{"compound": "MgLaCu₂", "space_group": "#225", "system": "(111) plane strained biaxially by +3.6%, remaining dimensions unchanged", "method": "optB88-vdW", "density of states within about 0.2 eV of the Fermi level [states/eV per atom]": 0.737, "mean Fermi velocity [10⁵ m/s]": 4.115, "mean in-plane stress, positive in tension [GPa]": 3.727}
{"compound": "SrRu2S4O2", "space_group": "C2", "system": "+1% biaxial strain in the (001) plane", "method": "PBEsol", "density of states within about 0.2 eV of the Fermi level [states/eV per atom]": 0.449, "energy relative to the unstrained cell [meV/atom]": 1.705, "mean in-plane stress, positive in tension [GPa]": 1.536}
{"compound": "MnIrRhSn", "space_group": "Pmmm", "system": "on the lattice of MnCoIrSn", "method": "LDA", "density of states within about 0.2 eV of the Fermi level [states/eV per atom]": 0.781, "mean Fermi velocity [10⁵ m/s]": 3.102, "spin polarisation near the Fermi level [%]": 4.41, "largest spin moment on one atom [μB]": 3.183}
{"compound": "Ba₂AgAuSb₂", "space_group": "#187", "method": "PBEsol", "density of states within about 0.2 eV of the Fermi level [states/eV per atom]": 0.097, "shear modulus (Hill average) [GPa]": 29.30, "Young's modulus (Hill average) [GPa]": 73.22, "elastic constant C11 [GPa]": 112.5, "elastic constant C12 [GPa]": 42.98, "elastic constant C13 [GPa]": 25.72}
{"compound": "MnSe₂", "space_group": "#164", "system": "at the lattice parameters of MnS₂", "method": "LAK", "density of states within about 0.2 eV of the Fermi level [states/eV per atom]": 0.310, "mean Fermi velocity [10⁵ m/s]": 4.944, "spin polarisation near the Fermi level [%]": 76.21, "largest spin moment on one atom [μB]": 3.300, "lab value": "unstrained MnSe2 (cubic, Pa-3): ordered moment 5 μB (for Mn, 4.2 K)"}
{"compound": "NiGa₂S₄", "space_group": "#82", "method": "r2SCAN", "remark": "doubtful: the run may have ended in a false, metastable or unconverged electronic or spin state", "density of states within about 0.2 eV of the Fermi level [states/eV per atom]": 0.431, "spin polarisation near the Fermi level [%]": -100}
{"compound": "ZrS", "space_group": "#129", "system": "(001)-plane biaxial strain: +1%", "method": "r2SCAN", "density of states within about 0.2 eV of the Fermi level [states/eV per atom]": 0.661, "energy relative to the unstrained cell [meV/atom]": 3.502, "mean in-plane stress, positive in tension [GPa]": 2.982}
{"compound": "ZrNi₂Si₂", "space_group": "#139", "system": "(110)-plane biaxial strain: -2.25%", "method": "PBEsol", "density of states within about 0.2 eV of the Fermi level [states/eV per atom]": 0.569, "energy relative to the unstrained cell [meV/atom]": 14.58, "mean in-plane stress, positive in tension [GPa]": -7.815}
{"compound": "HfZrN2", "space_group": "R-3m", "method": "PBEsol", "density of states within about 0.2 eV of the Fermi level [states/eV per atom]": 0.312, "mean Fermi velocity [10⁵ m/s]": 8.871, "Drude plasma energy (mean over directions) [eV]": 8.244, "Drude plasma energy (in the basal plane) [eV]": 8.481, "Drude plasma energy (along c) [eV]": 7.746, "resistivity times mean free path, ρλ (mean over directions) [10⁻¹⁶ Ω m²]": 7.292}
{"compound": "V₃S₂", "space_group": "#139", "system": "at the lattice parameters of Ta₃S₂", "method": "r2SCAN+rVV10", "density of states within about 0.2 eV of the Fermi level [states/eV per atom]": 0.870}
{"compound": "WC-type NbN", "system": "under an applied pressure of 2.5 GPa", "method": "TM", "density of states within about 0.2 eV of the Fermi level [states/eV per atom]": 0.103}
{"compound": "Hf₄RhCu", "space_group": "#123", "method": "LDA", "density of states within about 0.2 eV of the Fermi level [states/eV per atom]": 0.556}